[CCSD(T)//PBE0-D3(BJ)] gas-phase reaction YI → Y + I (remark: not checked against measurements; the program warned about an electronic state): bond strength as the dissociation enthalpy at T = 298 K = 361.9 kJ/mol
[r2SCAN+rVV10//rev-vdW-DF2] reaction Ru(hfac)2(CO)* → Ru(hfac)2* + CO* on Ru(0001), hfac: hexafluoroacetylacetonate (remark: this method puts whole depositions too far uphill): ΔE of reaction with adsorbates at infinite separation = -0.28 eV
[r2SCAN-D4//ωB97X-D3(BJ)] gas-phase dissociative electron attachment e⁻ + SnCl3(OtBu) → SnCl3⁻ + OtBu (remark: not checked against measurements): thermochemical onset at 0 K = -1.03 eV
[RPBE//rev-vdW-DF2] reaction CH3CCH* + O* → CH3CC* + OH* on the Mo(321) surface (remark: not checked against measurements): ΔE of reaction with adsorbates at infinite separation = 0.48 eV
[LAK on r2SCAN geometries] amorphous phase of In-Ga-Zn-O with 2:3:1 cation stoichiometry, O atom (bonded to 2 Ga and 1 Zn; 2.67 Å from the defect) at an O vacancy holding one H (charge -1; as H on metal; the missing O was bonded to 1 In and 2 Ga; nearest metals Ga at 1.8 Å, Ga at 1.8 Å, In at 2.1 Å, Ga at 3.6 Å and Ga at 3.6 Å) (remark: such values missed their lab check; a learned potential made the glass; it may ionize in a larger cell; metals trap two of the electrons, and in HSE06 such forms are almost never as stable as charge +1): C_Q(¹⁷O) = 5.37 MHz
[HSE06 on r2SCAN+rVV10 geometries] P21/c HfO2 co-doped with 6.25% Al and 3.12% Ce on the cation sublattice, charge-compensated by vacancies on 1.56% of O sites, stress-free, one quasi-random Hf29Al2CeO63 cell (remark: not checked against measurements): offset of the highest occupied level from that of the polar Pca2_1 phase, aligned at the anions = -0.05 eV, CBO with respect to the polar Pca21 phase, aligned at the anions = 0.42 eV
[HSE06 on r2SCAN geometries] amorphous In-Ga-Zn oxide (In:Ga:Zn = 1:3:2), Ga atom (neighbours O at 1.81, 1.84, 1.86 and 1.87 Å; nearest metal Ga at 3.11 Å; 4.71 Å from the defect) at an O vacancy holding one H (charge 0; as H on metal; the missing O was bonded to 2 Ga and 1 Zn; nearest metals Ga at 1.6 Å, Ga at 1.9 Å, Zn at 2.2 Å, Ga at 3.2 Å and Ga at 3.3 Å) (remark: a learned potential made the glass; this form is never the stable one in HSE06): s-projected atomic spin population (PAW sphere) = 0.002 electrons, p-electron spin moment of the atom within its PAW sphere = 0.003 electrons, d component of the site-projected spin magnetisation (PAW sphere) = 0.001 electrons
[HSE06] alpha-quartz SiO2 in P3221, Mg on Si's site next to N on O's site, charge +1, spin 1, about C1 symmetry, nucleus: Si with 3 O at 1.59 to 1.60 Å and 1 N at 1.93 Å, 1.93 Å from the atom with the most spin: Voronoi atomic spin population ρ = 0.038 electrons, s-projected spin magnetization within the atom's PAW sphere = 0.004 electrons, atomic p spin population ρp (PAW sphere) = 0.007 electrons, Nd↑ − Nd↓ in the atom's PAW sphere = 0.008 electrons
[PBE0-D3(BJ)] gaseous ScCp2(NEt2): shortest centre–ligand Sc–C bond length = 2.471 Å, longest Sc–C distance from central atom to ligand = 2.519 Å, central-atom-to-ligand Sc-N distance = 2.048 Å, partial charge on the central Sc from IAO population analysis = 1.29 e, Bader charge of the central Sc atom = 1.85 e
[r2SCAN+rVV10] amorphous TiO2 with 4.1 OH/nm², reaction [C2H5O]* + Ru(tmm)(CO)3 → [C2H5O]Ru(tmm)(CO)2* + CO (Ru(tmm)(CO)3 = tricarbonyl(trimethylenemethane)ruthenium) at a full inhibitor layer of ethanol (bound by EtOH + OH* → C2H5O* + H2O; 4.1 per nm²), 1.46 nm² cell (remark: an unconfirmed saddle; one patch of a glass that a learned potential made): Ru–O distance between the reacting atoms in the transition state = 2.60 Å, Ru–C distance between the reacting atoms in the transition state = 2.69 Å
[B2GP-PLYP-D3(BJ)//ωB97X-D3(BJ)] the gas-phase dissociative ionization e⁻ + SiF3(SMe) → SiF3 + SMe⁺ + 2 e⁻ (remark: not checked against measurements): thermochemical onset at 0 K = 13.06 eV
[r2SCAN+rVV10] β-Si3N4(0001) covered with NH2 (6.0 nm⁻²) and NH (6.0 nm⁻²), band of the symmetric C-H stretch of CH3 bonded to Si (3 modes per cell) at the reacting site after the step N-H* + SiMe3Cl → N-SiMe3* + HCl, 1.5 nm² cell (remark: the product may have lower forms): mean length of the bonds involved in the stretch = 1.095 Å, Cartesian spring constant between the bonded atoms along the internuclear axis = 29.9 eV/Å²